At the r²SCAN level, Ta4Ru3RhGa2Al2 in Imm2, no. 44 shows a mean separation ⟨d⟩ between ruthenium and its 11 closest neighbors of 2.754 angstrom.